{"formula": "WPd7", "sg": "I4/mmm", "case": "Cu substituting for Pd (next to 8 Pd and 4 W), 14.3% Cu", "xc": "AM05", "electronic DOS in a window of about ±0.4 eV centered on the Fermi energy [states/eV per atom]": 0.958}
{"formula": "VSe5", "case": "sheet", "xc": "r²SCAN", "remark": "doubtful", "electronic DOS in a window of about ±0.4 eV centered on the Fermi energy [states/eV per atom]": 0.206}
{"formula": "NiZnAs", "sg": "F-43m", "xc": "HSE03", "electronic DOS in a window of about ±0.4 eV centered on the Fermi energy [states/eV per atom]": 0.355}
{"formula": "Sr₂CuPAs", "sg": "Cmc2₁, No. 36", "xc": "BEEF-vdW", "electronic DOS in a window of about ±0.4 eV centered on the Fermi energy [states/eV per atom]": 0.523}
{"formula": "Pd₂Bi", "sg": "P-62m, No. 189", "xc": "r²SCAN", "electronic DOS in a window of about ±0.4 eV centered on the Fermi energy [states/eV per atom]": 0.470}
{"formula": "Co₂Ni₅Ir", "sg": "I4/mmm, No. 139", "xc": "PBEsol", "electronic DOS in a window of about ±0.4 eV centered on the Fermi energy [states/eV per atom]": 1.330, "spin polarization near the Fermi level [%]": -55.79, "largest local magnetic moment (spin contribution) [μ_B]": 1.782}
{"formula": "La₂CoSi", "sg": "R3m, No. 160", "case": "neutral Si self-interstitial (Siᵢ), 28-site supercell", "xc": "r²SCAN", "electronic DOS in a window of about ±0.4 eV centered on the Fermi energy [states/eV per atom]": 1.040}
{"formula": "Co₇Ge", "sg": "Pmm2, No. 25", "case": "neutral antisite Co on the Ge sublattice (CoGe), 32-site supercell", "xc": "r²SCAN+rVV10", "electronic DOS in a window of about ±0.4 eV centered on the Fermi energy [states/eV per atom]": 0.806, "spin polarization near the Fermi level [%]": -63.74, "net magnetic moment of the simulation cell (spin only) [μ_B]": 49.7, "largest local magnetic moment (spin contribution) [μ_B]": 1.886}
{"formula": "Pd₂BiTe₃", "sg": "P-3m1, No. 164", "case": "I at the Te position (ITe), 1 of 18 replaced", "xc": "optB88-vdW", "electronic DOS in a window of about ±0.4 eV centered on the Fermi energy [states/eV per atom]": 0.489}
{"formula": "Fe14CoPt", "sg": "Pm-3m", "case": "neutral Fe vacancy (site 2 of 3), 32-atom cell", "xc": "GAM", "electronic DOS in a window of about ±0.4 eV centered on the Fermi energy [states/eV per atom]": 0.744, "spin polarization near the Fermi level [%]": -64.92, "net magnetic moment of the simulation cell (spin only) [μ_B]": 78.87, "largest local magnetic moment (spin contribution) [μ_B]": 2.858}
{"formula": "Hf₆GeAs₂", "sg": "P31m, No. 157", "case": "neutral O interstitial (Oᵢ), 27-site supercell", "xc": "r²SCAN", "electronic DOS in a window of about ±0.4 eV centered on the Fermi energy [states/eV per atom]": 0.406}
{"formula": "SrRuAlO₆", "sg": "P312, No. 149", "case": "neutral vacancy on the O sublattice (VO), 27-site supercell", "xc": "PBEsol", "electronic DOS in a window of about ±0.4 eV centered on the Fermi energy [states/eV per atom]": 0.372, "spin polarization near the Fermi level [%]": 43.89, "net magnetic moment of the simulation cell (spin only) [μ_B]": 4.96, "largest local magnetic moment (spin contribution) [μ_B]": 0.849}
{"formula": "Ni3Au2Zn3", "sg": "P-4m2", "case": "Li substituting for Au (next to 4 Ni and 8 Zn), 25% Li", "xc": "LDA", "electronic DOS in a window of about ±0.4 eV centered on the Fermi energy [states/eV per atom]": 0.528}
{"formula": "NiAl₇", "sg": "Fm-3m, No. 225", "case": "Cu at the Ni position (CuNi), 1 of 4 replaced", "xc": "rVV10", "electronic DOS in a window of about ±0.4 eV centered on the Fermi energy [states/eV per atom]": 0.424}
{"formula": "ordered Zr₀.₅Ti₁.₅Ru", "sg": "P4/mmm, No. 123", "xc": "HSE06", "electronic DOS in a window of about ±0.4 eV centered on the Fermi energy [states/eV per atom]": 0.550}
{"formula": "IrSn₂", "sg": "Fm-3m, No. 225", "case": "As at the Sn position (AsSn), 1 of 16 replaced", "xc": "r²SCAN", "electronic DOS in a window of about ±0.4 eV centered on the Fermi energy [states/eV per atom]": 0.396}
{"formula": "VNbO₄", "sg": "I-4m2, No. 119", "xc": "optB88-vdW", "electronic DOS in a window of about ±0.4 eV centered on the Fermi energy [states/eV per atom]": 0.529, "spin polarization near the Fermi level [%]": 89.36, "largest local magnetic moment (spin contribution) [μ_B]": 1.697}
{"formula": "HfZr3N2", "sg": "Cmmm", "case": "Sn substituting for Hf, 1 in 4", "xc": "optB88-vdW", "electronic DOS in a window of about ±0.4 eV centered on the Fermi energy [states/eV per atom]": 0.510}
{"formula": "CrAu₅", "sg": "Cmmm, No. 65", "xc": "BEEF-vdW", "electronic DOS in a window of about ±0.4 eV centered on the Fermi energy [states/eV per atom]": 0.363, "largest local magnetic moment (spin contribution) [μ_B]": 3.684}
{"formula": "Fe7Co5Pd2", "sg": "P4/mmm", "case": "Ir substituting for Co (13-fold site), 20% Ir", "xc": "LDA", "electronic DOS in a window of about ±0.4 eV centered on the Fermi energy [states/eV per atom]": 1.117, "spin polarization near the Fermi level [%]": -40.16, "net magnetic moment of the simulation cell (spin only) [μ_B]": 25.43, "largest local magnetic moment (spin contribution) [μ_B]": 2.689}
{"formula": "SrNb₅O₈", "sg": "P4/m, No. 83", "case": "neutral vacancy on the O sublattice (VO) (site 2 of 2), 28-site supercell", "xc": "PBEsol", "electronic DOS in a window of about ±0.4 eV centered on the Fermi energy [states/eV per atom]": 0.245}
{"formula": "Ti₈V₃CrIr₄", "sg": "Pm-3m, No. 221", "xc": "LAK", "electronic DOS in a window of about ±0.4 eV centered on the Fermi energy [states/eV per atom]": 0.648, "spin polarization near the Fermi level [%]": -77.21, "largest local magnetic moment (spin contribution) [μ_B]": 2.336}
{"formula": "Ti2ZnN", "sg": "P63/mmc", "case": "Bi substituting for Ti, 25% Bi", "xc": "HSE06", "electronic DOS in a window of about ±0.4 eV centered on the Fermi energy [states/eV per atom]": 0.332}
{"formula": "Hf₈C₃N₂", "sg": "C2/m, No. 12", "case": "Se at the C position (SeC) (site 2 of 2), 1 of 6 replaced", "xc": "r²SCAN", "electronic DOS in a window of about ±0.4 eV centered on the Fermi energy [states/eV per atom]": 0.434}
{"formula": "Mg₉LaY₂", "sg": "R-3m, No. 166", "case": "K at the La position (KLa), 1 of 4 replaced", "xc": "r²SCAN", "electronic DOS in a window of about ±0.4 eV centered on the Fermi energy [states/eV per atom]": 0.791}
{"formula": "spinel Mg₂VO₄", "case": "C at the O position (C_O), 1 of 16 replaced", "xc": "HSE06", "electronic DOS in a window of about ±0.4 eV centered on the Fermi energy [states/eV per atom]": 0.000, "net magnetic moment of the simulation cell (spin only) [μ_B]": 2, "largest local magnetic moment (spin contribution) [μ_B]": 0.814}
{"formula": "NbPd₃Zn₂", "sg": "P4/mmm, No. 123", "case": "Ta at the Nb position (TaNb), 1 of 4 replaced", "xc": "r²SCAN+SOC", "electronic DOS in a window of about ±0.4 eV centered on the Fermi energy [states/eV per atom]": 0.397}
{"formula": "La₂Pd₂PAsO₂", "sg": "P4mm, No. 99", "xc": "r²SCAN+SOC", "electronic DOS in a window of about ±0.4 eV centered on the Fermi energy [states/eV per atom]": 0.381}
{"formula": "Ti₅Re₃", "sg": "Pmm2, No. 25", "xc": "LDA", "electronic DOS in a window of about ±0.4 eV centered on the Fermi energy [states/eV per atom]": 1.217}
{"formula": "Sr₂AgGeSi₂", "sg": "Fmmm, No. 69", "case": "Ga at the Si position (GaSi), 1 of 8 replaced", "xc": "HISS", "electronic DOS in a window of about ±0.4 eV centered on the Fermi energy [states/eV per atom]": 0.173}
{"formula": "Ca₂Zn₃GaGe₄", "sg": "C222, No. 21", "case": "Cd at the Zn position (CdZn) (4-fold site), 1 of 9 replaced", "xc": "HSE06", "electronic DOS in a window of about ±0.4 eV centered on the Fermi energy [states/eV per atom]": 0.182}
{"formula": "SrPd3Au2", "sg": "P6/mmm", "case": "Ba substituting for Sr, 1 in 6", "xc": "HSE06", "electronic DOS in a window of about ±0.4 eV centered on the Fermi energy [states/eV per atom]": 0.336}